An In atom (bonded to 5 O; 3.33 Å from the defect) at interstitial H (charge +1; as a hydroxyl; nearest metals Zn at 2.4 Å, Ga at 2.5 Å, Ga at 2.6 Å, In at 2.8 Å and In at 3.0 Å) in InGaZnO4 (amorphous, low density, 4.75 g/cm³) was studied in LAK on r²SCAN geometries (remark: such values missed their lab check, which had only other elements; a learned potential made the glass; includes a lasting rearrangement of the glass), where its ¹¹⁵In NQCC (C_Q) equals -161 MHz.